DFT results

* trisilylamine adsorbed on Si(100)-(2×1), with one NH2 and one H on each dimer, and every NH2 on the same side of the row, coverage 0.85 per nm², intact: ωB97M-V//r2SCAN+rVV10 (remark: not checked against measurements) ΔE_ads (negative means binding) -0.66 eV
* the reaction Al(acac)Cl2* → Al(acac)Cl* + Cl* on Al-terminated θ-CuAl2(001), acac: acetylacetonate: r2SCAN+rVV10//rev-vdW-DF2 (remark: the same calculation in rev-vdW-DF2 missed its lab check; an adsorbate has partly split) activation energy from the adsorbed reactant 0.20 eV
* the reaction Co(CO)3* → Co(CO)2* + CO* on Si-terminated CoSi2(111): rev-vdW-DF2 (remark: this method puts whole depositions too far uphill) surface reaction energy ΔE, each adsorbate in its own cell -1.07 eV
* Sb-substituted 4H-SiC (P63mc, dopant concentration 7.6×10²⁰ cm⁻³, 1.56% of C positions), periodic array of neutral dopants, site beside 4 Si (hexagonal), at the undoped r2SCAN lattice, site symmetry 3m, no spin-orbit coupling: r²SCAN (remark: not checked against measurements; another form is close in energy, and other methods may prefer it) change in CBM energy due to doping, with the host atom cores as reference -0.093 eV, Bloch character retained by the conduction band edge 90 %, Sb-projected weight of the conduction-band edge 2.8 %
* gaseous AlH(OMe)2, name: hydridodimethoxoaluminium: r2SCAN-D4//ωB97X-D3(BJ) (remark: not checked against measurements) vertical IP 9.56 eV, adiabatic ionization potential 9.40 eV
* Hf(OtBu)4 adsorbed on β-Si3N4(0001) with 6.0 F and 6.0 NH per nm², coverage 0.67 per nm², intact: ωB97M-V//r2SCAN+rVV10 (remark: not checked against measurements) ΔE_ads (negative means binding) -0.92 eV
* Mo native oxide, modeled as a-MoO₃ with 4.1 OH/nm², reaction MoCp2H2 → MoH(C5H5)2* + H* (MoCp2H2 = bis(cyclopentadienyl)dihydridomolybdenum), 1.46 nm² cell, gas at 10 Pa: transition-state theory on r2SCAN+rVV10 (remark: this method missed its lab check on sticking probabilities; one patch of a glass that a learned potential made; the path was followed in a higher electronic state; the product can fall back, so it assumes a further step that takes 1 s; with estimated vibrations) log10 of the net rate per site in s⁻¹ at 150 °C, ignoring competing reactions -13.1, log10 of the net rate per site in s⁻¹ at 250 °C, ignoring competing reactions -10.5, log10 of the net rate per site in s⁻¹ at 350 °C, ignoring competing reactions -8.7, log10 of the net rate per site in s⁻¹ at 450 °C, ignoring competing reactions -8.6
* cubic Cu (copper) [Fm-3m], Si-F complex formed by replacing two Cu atoms with one Si and one F, 108-site supercell: r²SCAN (remark: this method missed its lab check on indium's pairs in Cu and Ag) binding energy Eb in the most energetically favorable arrangement identified (positive values indicate attraction) 0.118 eV
* interstitial hydrogen in low-density amorphous InGaZnO₄ (5.24 g/cm³), mean over samples, Fermi level at the conduction band minimum, against ½H2: HISS (remark: a learned potential made the glass; not checked against measurements) formation energy E^f[X^q] of the lowest-energy site, q = +1 -0.67 eV, formation energy E_f at the most favorable site for charge -1, with the -1 state restricted to the hydride 0.01 eV
* aqueous conversion of [Cu(C4H4NO2)(H2O)4]⁺ (square pyramidal, doublet, ligand bound by 1 amide N) to [Cu(C4H4NO2)(H2O)3]⁺ (square planar, doublet, ligand bound by 1 amide N), balanced by liquid water; ligand, in any protonation state: succinimidate: ωB97M-V/SMD//B3LYP-D4 with no outer waters (remark: not checked against measurements) standard Gibbs free energy change at 25 °C 10.6 kJ/mol
* OBO on Mo(321): optB88-vdW//rev-vdW-DF2 (remark: the same calculation in rev-vdW-DF2 missed its lab check) ΔE_form with H₂O, BH₃ and H₂ gases as the energy reference -4.92 eV
* gas-phase oxidative addition Ir(acac)(cod) + NH3 → IrH(acac)(NH2)(cod), acac: acetylacetonate, cod: 1,5-cyclooctadiene: ωB97M-V//ωB97X-D3(BJ) (remark: this method missed its lab check on activation energies) singlet TS enthalpy relative to isolated reactants (T = 298 K) 136.5 kJ/mol
* amorphous Al2O3 with 7.2 OH per nm², reaction O-H* + Mo(MeCp)(CO)2(NO) → O-Mo(CO)2(NO)* + MeCpH (Mo(MeCp)(CO)2(NO) = dicarbonyl(methylcyclopentadienyl)(nitrosyl)molybdenum) at a full inhibitor layer of acetic acid (bound by AcOH + OH* → C2H3O2* + H2O; 5.4 per nm²), less one molecule per cell,, 1.11 nm² cell: optB88-vdW//r2SCAN+rVV10 (remark: not checked against measurements; one patch of a glass that a learned potential made; the reference layer relaxed to a lower form; the slab has a lower form) ΔE_rxn (separated reactants → adsorbed products) 1.11 eV, overall energy change of reaction from isolated reactants to isolated products 1.77 eV
* the gas-phase dissociative ionization e⁻ + Si(OMe)3(OtBu) → Si(OMe)3⁺ + OtBu + 2 e⁻: B2GP-PLYP-D3(BJ)//ωB97X-D3(BJ) (remark: not checked against measurements) thermochemical threshold at 0 K 11.42 eV
* hexagonal gallium nitride, Cu_Ga, net spin 2 μB at charge 0 and 1 μB at charge -1: HISS mass-weighted atomic displacement between the relaxed 0 and -1 charge states 2.49 amu^½ Å, largest atom displacement on changing charge state, 0/-1 0.25 Å
* baddeleyite-type hafnium oxide, Pd_Hf, net spin 2 μB at charge +2 and 1 μB at charge +1: DD-r2SCAN (remark: the host also self-traps holes; such barriers missed their lab check, and real ones can be far lower) classical barrier to hole trapping by the defect in charge state +1, from configuration-coordinate curves 0.02 eV, Marcus barrier for hole capture in charge state +1 0.02 eV
* a-InGaZnO (In:Ga:Zn = 1:1:2), Ga atom (bonded to 4 O at 1.81 to 1.89 Å), defect-free, quenched sample 5: r²SCAN (remark: such values missed their lab check; a learned potential made the glass) ⁷¹Ga quadrupolar coupling constant C_Q -11.7 MHz, asymmetry parameter η of the electric field gradient tensor 0.79
* F occupying the oxygen site in amorphous 1:3:6 In-Ga-Zn oxide, at an O site originally bonded to Ga at 1.82 Å, Zn at 1.87 Å, Zn at 1.94 Å, Fermi level at the conduction band minimum, against ½F2 and ½O2: HSE (remark: a learned potential made the glass; not checked against measurements; one site in one model) charged-state formation energy (q = +1) -0.48 eV, charged-state formation energy (q = -1) 0.80 eV
* methylated a-SiO₂ (SiOCH model) with 2.8 Si-CH₃ and 1.4 OH per nm², reaction O-H* + Ru(EtCp)(dmpd) → O-Ru(EtCp)* + Hdmpd (Ru(EtCp)(dmpd) = (2,4-dimethylpentadienyl)(ethylcyclopentadienyl)ruthenium) at a full inhibitor layer of bis(dimethylamino)dimethylsilane (bound by SiMe2(NMe2)2 + H* → SiC4H12N* + C2H7N; 0.7 per nm²), 1.45 nm² cell, gas at 10 Pa: transition-state theory on optB88-vdW//r2SCAN+rVV10 (remark: not checked against measurements; from a constrained structure, not a true saddle; one patch of a glass that a learned potential made; the slab may have a lower form; the top may be a constrained point on the way into the layer; with estimated vibrations) kB T² d ln k/dT for the reaction from the adsorbed state at 250 °C 1.70 eV, log10 of the first-order rate constant for reaction of the adsorbed species, in s⁻¹, at 250 °C -2.7, lg(k_rev/s⁻¹), T = 250 °C 4.7, log10 of the probability of reaction per gas-surface collision at 250 °C -14.5
* amorphous organosilicate dielectric (SiCOH) containing one -CH3 group per silicon atom (simulated as Si₂₂C₂₂O₃₃H₆₆), one CH4 molecule, at one cell's bottleneck, centred 2.01 Å from the nearest atom of the undisturbed glass, closest contact H to H 2.11 Å: PBE0-D3(BJ) on r2SCAN+rVV10 geometries (remark: not checked against measurements; the glass is a bond-switching model; what the saddle joins is unconfirmed; a lower path may be missing; the top is approximate, as no saddle converged) permeation barrier (highest point on the lowest-barrier path through the glass, relative to the free gas) 0.06 eV, diffusion energy barrier ΔE_diff (top of the easiest pathway through the glass, with the lowest-energy site as zero) 0.31 eV
* amorphous WO3 with 4.1 OH per nm² (a model of tungsten's native oxide), reaction BuPO3H2 → O2P(OH)Bu* + H* (by O-H scission; BuPO3H2 = butylphosphonic acid), 1.46 nm² cell: r2SCAN+rVV10 (remark: not checked against measurements; one patch of a glass that a learned potential made; the product is barely a minimum) ΔE_rxn (separated reactants → adsorbed products) -1.24 eV
* clean (0001) surface of ruthenium, reaction [C4H8S]H* + RuO4 → [C4H8S]ORuO2(OH)* at a full inhibitor layer of butanethiol (bound by BuSH → C4H9S* + ½ H2; 5.7 per nm²), 1.57 nm² cell: r2SCAN+rVV10 Bader charge of the reacting C atom at the transition state -0.06 e, Bader charge of the reacting H atom at the transition state 0.52 e
* freestanding Hf₀.₅Zr₀.₅O₂ membrane with (110) faces and 8 cation layers, derived from the monoclinic P21/c polymorph, Hf and Zr in alternate planes, 1×2 cell, bare: r2SCAN+rVV10 (remark: not checked against measurements) mean cation–O bond length for 2-coordinate O on the higher-vacuum-level side 1.98 Å, average partial charge (Bader) of O with cation coordination number 2 at the higher-vacuum-level termination -1.25 e, mean cation–O bond length for 3-coordinate O on the higher-vacuum-level side 2.11 Å, average partial charge (Bader) of O with cation coordination number 3 at the higher-vacuum-level termination -1.31 e
* O atom transfer from adsorbed MoO₂Cl to the Si-terminated Mo₃Si(110) surface, leaving MoOCl*: rev-vdW-DF2 (remark: this method puts whole depositions too far uphill) surface reaction energy ΔE, each adsorbate in its own cell 0.12 eV
* the gas-phase reaction HfCl4 + SiH3OSiOSiH3 → Hf(SiCl(OSiH3)2)Cl3, second reactant: a molecular model of a twofold Si, which is a silylene; surface modeled: silica: r2SCAN-D4//ωB97X-D3(BJ) (remark: not checked against measurements) H(TS) − ΣH(isolated starting reactants) at 298 K for step 2 of 2 on the singlet path -50.1 kJ/mol
* Ta2C [P-3m1], W migration by the vacancy mechanism, on Ta's site, paired with a vacancy of Ta, rich limits set by the pure elements or spontaneous vacancies, ignoring other compounds: optB86b-vdW on r2SCAN geometries (remark: the same calculation in r2SCAN missed its lab check; diffusion in real samples may be far faster) Q with thermal equilibrium vacancies (Ta-rich limit) 9.06 eV, Q with thermal equilibrium vacancies (C-rich limit) 8.06 eV
* the reaction CHNH2* → CNH2* + H* on Co/Si-terminated CoSi(100): rev-vdW-DF2 (remark: not checked against measurements) surface reaction energy ΔE, each adsorbate in its own cell 0.68 eV
* isolated neutral Cr–Cr diatomic system, lowest electronic state found, classical scattering by the repulsive part of the potential, by centre-of-mass energy: scalar-relativistic CCSD(T) (remark: not checked against measurements; less sure, as one determinant describes the pair poorly) elastic momentum-transfer cross section Qm at 100 eV 2.74 Å², elastic momentum-transfer cross section Qm at 300 eV 1.75 Å², elastic momentum-transfer cross section Qm at 1000 eV 0.987 Å², elastic momentum-transfer cross section Qm at 3000 eV 0.500 Å²
* a-InGaZnO (In:Ga:Zn = 5:1:6), Zn atom (bonded to 4 O; 3.35 Å from the defect) at an O vacancy (charge 0; the missing O was bonded to 1 In, 1 Ga and 1 Zn; nearest metals Zn at 1.5 Å, Ga at 1.7 Å, In at 2.7 Å, Zn at 3.2 Å and Zn at 3.4 Å): r²SCAN (remark: such values missed their lab check; a learned potential made the glass; it may ionize in a larger cell) electric quadrupole interaction constant C_Q(⁶⁷Zn) 21.9 MHz, asymmetry parameter η of the electric field gradient tensor 0.35
* (11-20)-cut slab of B4 (wurtzite, P63mc) AlN with 10 cationic layers and vacuum on both sides, with 1 NH3 taken up on each face per 27 Å² cell: r2SCAN+rVV10 (remark: not checked against measurements) cation layer 1–2 spacing (surface layer = 1, avg. of both sides) 1.466 Å, cation layer 2–3 spacing (surface layer = 1, avg. of both sides) 1.569 Å, cation layer 3–4 spacing (surface layer = 1, avg. of both sides) 1.547 Å, cation layer 4–5 spacing (surface layer = 1, avg. of both sides) 1.552 Å, cation layer 5–6 spacing (surface layer = 1, avg. of both sides) 1.551 Å
* Ir(111)-(2×2) with 0.25 ML of O in fcc sites, Al atom (bonded to O and 2 C, and to O of the surface) of intact adsorbed AlMe2(OiPr), coverage 0.98 per nm²: r2SCAN+rVV10 (remark: at best metastable, as a reacted form is lower) Al–O bond length 1.87 Å, Al–C bond length 1.96 Å, adsorbate–substrate bond distance d(Al–O) 1.86 Å, height above the topmost non-hydrogen atom of the adsorbate-free surface 1.7 Å
* cubic Ag (silver) [Fm-3m], freestanding [110]-oriented nanowire, 1.03 nm in diameter,, 14 atoms per repeat: RPBE on rescaled r2SCAN geometries electronic density of states at the Fermi energy, N(EF) 0.272 states/(eV atom)